DFT results

Compound	Case	Theory	Remark	Result
wurtzite Al0.67Sc0.33N in which Mg replaces 8.33% of the cations and O replaces 8.33% of the anions	unstressed, one Al28Sc16Mg4N44O4 SQS, uniform polarity inversion across the flat-layer hexagonal state	PBEsol	not checked against measurements	polarization reversal barrier 50.9 meV per formula unit; E_reversed − E_initial (dopants fixed in place) 15.2 meV per formula unit
Pca2₁ ZrO2 with 3.12% Ca on cation sites, compensated by vacancies on 1.56% of O sites	(001)-oriented film at +1% biaxial strain, single Zr31CaO63 special quasirandom structure, lowest unconstrained polarization-switching path found for 32 formula units	r2SCAN+rVV10	not checked against measurements	polarization reversal barrier 27.7 meV per formula unit
polar orthorhombic (Pca21) ZrO2 with Ca on 6.25% of the cation sites and compensating vacancies on 3.12% of the O sites	stress-free, one quasi-random Zr30Ca2O62 cell, uniform polarization reversal with the polar and spacer layers swapping roles	r2SCAN+rVV10	not checked against measurements; the polar phase is strongly distorted; includes an atom's hop to another site	polarization reversal barrier 30.3 meV per formula unit; E_reversed − E_initial (dopants fixed in place) 15.6 meV per formula unit; ½ΔP on switching, c-axis component 38.7 μC cm⁻²
polar orthorhombic (Pca21) Hf0.75Zr0.25O2	stress-free, one quasi-random Hf24Zr8O64 cell, uniform polarization reversal with the polar and spacer layers swapping roles	PBEsol	not checked against measurements; another path to the same state is lower	polarization reversal barrier 93.0 meV per formula unit
germanium-doped wurtzite Al0.67Sc0.33N (18.8% of the cation sites) with 6.25% compensating cation vacancies	zero stress, one Al20Sc16Ge9N48 SQS supercell, best unconstrained minimum-energy path found for switching 48 f.u.	r²SCAN	not checked against measurements	polarization reversal barrier 50.2 meV per formula unit
Pca2₁ Hf0.5Zr0.5O2 with 6.25% Si on the cation sites	(001) thin film, in-plane biaxial strain -2%, one Hf15Zr15Si2O64 quasirandom supercell, homogeneous ferroelectric switching along the polar/spacer layer-exchange path	LDA	not checked against measurements	polarization reversal barrier 31.9 meV per formula unit; E_reversed − E_initial (dopants fixed in place) -0.6 meV per formula unit; ½ΔP on switching, c-axis component 52.0 μC cm⁻²
Pca2₁ Hf0.5Zr0.5O2 with 3.12% Pb on cation sites, compensated by vacancies on 1.56% of O sites	cell relaxed to zero stress, single Zr16Hf15PbO63 SQS, all units switched together via the tetragonal structure	HSE06 on r2SCAN+rVV10 geometries	not checked against measurements	polarization reversal barrier 58.5 meV per formula unit
polar orthorhombic (Pca21) Hf0.5Zr0.5O2 with Co on 3.12% of the cation sites and compensating vacancies on 1.56% of the O sites	stress-free, one quasi-random Zr16Hf15CoO63 cell, lowest unconstrained path found for polarization reversal in 32 formula units	HSE06 on r2SCAN+rVV10 geometries	not checked against measurements	polarization reversal barrier 43.2 meV per formula unit
wurtzite AlN with Mg on 16.7% of the cation sites and Ta on 8.33% of the cation sites	(0001) film at -1% biaxial strain, one quasi-random Al36Mg8Ta4N48 cell, lowest unconstrained path found for polarization reversal in 48 formula units	PBEsol	not checked against measurements	polarization reversal barrier 83.3 meV per formula unit
polar orthorhombic (Pca21) ZrO2 with Ba on 9.38% of the cation sites and compensating vacancies on 4.69% of the O sites	stress-free, one quasi-random Zr29Ba3O61 cell, uniform polarization reversal with oxygen crossing the cation planes, through Pbcm	HSE06 on r2SCAN+rVV10 geometries	not checked against measurements; the polar phase is strongly distorted; includes an atom's hop to another site	polarization reversal barrier 111.7 meV per formula unit
polar orthorhombic (Pca21) ZrO2 with Ge on 6.25% of the cation sites	stress-free, one quasi-random Zr30Ge2O64 cell, uniform polarization reversal through the tetragonal structure	r²SCAN	not checked against measurements	polarization reversal barrier 17.3 meV per formula unit; E_reversed − E_initial (dopants fixed in place) 10.0 meV per formula unit; ½ΔP on switching, c-axis component 40.7 μC cm⁻²
boron- and yttrium-codoped wurtzite AlN, with 12.5% and 12.5% of cation sites occupied, respectively	unstressed, one Al36B6Y6N48 SQS, uniform polarity inversion across the flat-layer hexagonal state	r²SCAN	not checked against measurements	polarization reversal barrier 281.9 meV per formula unit; E_reversed − E_initial (dopants fixed in place) -19.3 meV per formula unit
polar orthorhombic (Pca21) Hf0.5Zr0.5O2 with Mg on 3.12% of the cation sites and compensating vacancies on 1.56% of the O sites	(001) film at +2% biaxial strain, one quasi-random Zr16Hf15MgO63 cell, uniform polarization reversal with oxygen crossing the cation planes, through Pbcm	LDA	not checked against measurements	polarization reversal barrier 140.1 meV per formula unit; E_reversed − E_initial (dopants fixed in place) 0.3 meV per formula unit; ½ΔP on switching, c-axis component 67.3 μC cm⁻²
wurtzite AlN with In on 8.33% of the cation sites, with the dopants filling adjacent basal planes in turn	stress-free, Al44In4N48 cell, uniform polarization reversal through the layered hexagonal structure	r²SCAN	not checked against measurements	polarization reversal barrier 282.8 meV per formula unit; E_reversed − E_initial (dopants fixed in place) 0.0 meV per formula unit; ½ΔP on switching, c-axis component 133.0 μC cm⁻²
noncentrosymmetric orthorhombic Pca2₁ polymorph of HfO2	(001) orientation, +3% biaxial strain, uniform P reversal, SA pathway (O across the cation planes) via Pbcm	HSE06 on r2SCAN+rVV10 geometries	not checked against measurements	polarization reversal barrier 215.5 meV per formula unit
Pca2₁ ZrO2 with 6.25% Ce on the cation sites	(111) thin film, in-plane biaxial strain +3%, one Zr30Ce2O64 quasirandom supercell, homogeneous ferroelectric switching with the path passing through the tetragonal polymorph	r2SCAN+rVV10	not checked against measurements; probably an upper bound; the tetragonal structure is distorted	polarization reversal barrier 9.7 meV per formula unit
Sc,Ta-codoped polar orthorhombic HfO2 (Pca2₁) with 12.5% Sc and 12.5% Ta on the cation sites	cell relaxed to zero stress, single Hf24Sc4Ta4O64 SQS, all units switched together via the tetragonal structure	r²SCAN	not checked against measurements; the tetragonal structure is distorted	polarization reversal barrier 79.3 meV per formula unit; E_reversed − E_initial (dopants fixed in place) -0.4 meV per formula unit; ½ΔP on switching, c-axis component 52.5 μC cm⁻²
wurtzite AlN with B on 4.17% of the cation sites	(0001) film at +2% biaxial strain, one quasi-random Al46B2N48 cell, uniform polarization reversal through the layered hexagonal structure	LDA	not checked against measurements	polarization reversal barrier 268.7 meV per formula unit; E_reversed − E_initial (dopants fixed in place) 0.0 meV per formula unit
wurtzite GaN doped with 33.3% In on the cation sites	(0001)-oriented film at +3% biaxial strain, single Ga32In16N48 special quasirandom structure, lowest unconstrained polarization-switching path found for 48 formula units	LDA	not checked against measurements	polarization reversal barrier 96.0 meV per formula unit
Pca2₁ Hf0.5Zr0.5O2 with 6.25% La on cation sites, compensated by vacancies on 1.56% of O sites	(001) thin film, in-plane biaxial strain -3%, one Hf15Zr15La2O63 quasirandom supercell, homogeneous ferroelectric switching with the path passing through the tetragonal polymorph	r²SCAN	not checked against measurements; the tetragonal structure is distorted	polarization reversal barrier 66.5 meV per formula unit; E_reversed − E_initial (dopants fixed in place) 51.5 meV per formula unit; ½ΔP on switching, c-axis component 54.1 μC cm⁻²
polar orthorhombic (Pca21) Hf0.5Zr0.5O2 with La on 12.5% of the cation sites and Nb on 12.5% of the cation sites	stress-free, one quasi-random Hf12Zr12La4Nb4O64 cell, uniform polarization reversal with the polar and spacer layers swapping roles	HSE06 on r2SCAN+rVV10 geometries	not checked against measurements	polarization reversal barrier 7.4 meV per formula unit
Ge-doped, O-deficient polar orthorhombic Pca2_1 Hf0.5Zr0.5O2 with Ge on 3.12% of cation sites and uncompensated vacancies on 1.56% of O sites	cell relaxed to zero stress, single Zr16Hf15GeO63 SQS, all units switched together via the tetragonal structure	r²SCAN	not checked against measurements	polarization reversal barrier 46.2 meV per formula unit; E_reversed − E_initial (dopants fixed in place) 27.9 meV per formula unit; ½ΔP on switching, c-axis component 46.1 μC cm⁻²
wurtzite GaN doped with 8.33% Gd on the cation sites	+3% biaxially strained (0001) film, disorder represented by a single Ga44Gd4N48 SQS, concerted polarization flip through the flat-layered hexagonal structure	PBEsol	not checked against measurements	polarization reversal barrier 358.2 meV per formula unit; E_reversed − E_initial (dopants fixed in place) 0.4 meV per formula unit
wurtzite AlN doped with 16.7% Yb on the cation sites	unstressed, one Al40Yb8N48 SQS, uniform polarity inversion across the flat-layer hexagonal state	LDA	not checked against measurements	polarization reversal barrier 170.1 meV per formula unit; E_reversed − E_initial (dopants fixed in place) 3.2 meV per formula unit; ½ΔP on switching, c-axis component 121.8 μC cm⁻²
wurtzite GaN with La on 25% of the cation sites	stress-free, one quasi-random Ga36La12N48 cell, lowest unconstrained path found for polarization reversal in 48 formula units	PBEsol	not checked against measurements	polarization reversal barrier 52.4 meV per formula unit
ZrO2 in the polar orthorhombic Pca2_1 structure with Al replacing 3.12% and Gd replacing 3.12% of the cations, charge-balanced by vacancies on 1.56% of the O sites	cell relaxed to zero stress, single Zr30AlGdO63 SQS, all units switched together via the tetragonal structure	r²SCAN	not checked against measurements	polarization reversal barrier 25.8 meV per formula unit; E_reversed − E_initial (dopants fixed in place) 9.2 meV per formula unit; ½ΔP on switching, c-axis component 41.6 μC cm⁻²
polar orthorhombic (Pca21) Hf0.5Zr0.5O2 with Ca on 3.12% of the cation sites and compensating vacancies on 1.56% of the O sites	(001) film at -1% biaxial strain, one quasi-random Zr16Hf15CaO63 cell, lowest unconstrained path found for polarization reversal in 32 formula units	HSE06 on r2SCAN+rVV10 geometries	not checked against measurements	polarization reversal barrier 34.3 meV per formula unit
wz-AlN:In (16.7 at.% of cations) with In in unbroken [0001] columns	stress-free Al40In8N48 supercell, lowest-barrier unconstrained polarization reversal pathway found in 48 f.u.	r²SCAN	not checked against measurements	polarization reversal barrier 95.5 meV per formula unit
wurtzite GaN with Zn on 4.17% of the cation sites and O on 4.17% of the anion sites	stress-free, one quasi-random Ga46Zn2N46O2 cell, lowest unconstrained path found for polarization reversal in 48 formula units	PBEsol	not checked against measurements	polarization reversal barrier 110.3 meV per formula unit
wurtzite Al0.67Sc0.33N doped with 2.08% Gd on the cation sites	unstressed, one Al31Sc16GdN48 SQS, uniform polarity inversion across the flat-layer hexagonal state	HSE06 on r2SCAN+rVV10 geometries	not checked against measurements	polarization reversal barrier 88.7 meV per formula unit
wurtzite AlN doped with 20.8% Sc on the cation sites	unstressed, one Al38Sc10N48 SQS, uniform polarity inversion across the flat-layer hexagonal state	LDA	not checked against measurements	polarization reversal barrier 100.5 meV per formula unit; E_reversed − E_initial (dopants fixed in place) 2.0 meV per formula unit
Hf0.5Zr0.5O2 in the polar orthorhombic Pca2_1 structure with Gd replacing 6.25% and Ti replacing 3.12% of the cations, charge-balanced by vacancies on 1.56% of the O sites	zero stress, single Zr15Hf14Gd2TiO63 SQS cell, homogeneous polarization switching with polar and spacer layers interchanged	r²SCAN	not checked against measurements	polarization reversal barrier 32.8 meV per formula unit; E_reversed − E_initial (dopants fixed in place) 7.7 meV per formula unit; ½ΔP on switching, c-axis component 45.9 μC cm⁻²